Simulation summary

Compound	Symmetry	System	Functional	Theoretical E_gap [eV]
vacancy-ordered double perovskite cesium hafnium bromide	Fm3̄m	constrained to the Cs₂PoBr₆ lattice	HSE06	4.38
Nb₃CoBi	P2₁/m	-	HSE06	0.00
MgHg₂Zn₃Te₆	Pmm2	3 GPa	HSE06	1.54
Mo2SSeTe2	R3m	-	LDA	0.45
C8H7BrO2Ru	P-1	at 6 GPa	LDA	2.35
Ba₂GeSe₄	P2₁/m	-	r2SCAN	1.89
SnGe₅S₆	P2/m	-	r2SCAN	0.00
Ti₃CoPt₂Si₃	P3m1	(0001) in-plane biaxial strain of +2%	HSE06	0.00
Ni2ZnSi2	C2/m	-	LDA	0.00
PbGe₉	I4̄m2	-	r2SCAN	0.00
LiCd₂GaSe₄	I4̄	-	HSE06	2.24
SnPo	F4̄3m	-	LDA	0.00
C8H6N2O2S4	P-1	at 3 GPa	HSEsol	1.50
Sc₄InAl₂N₇	R3̄m	1.5 GPa	PBEsol	0.65
Al6P2AsSb3	P3m1	-	r2SCAN0	1.82
CrNiSi	Pnma	moments aligned in the same direction	LDA	0.00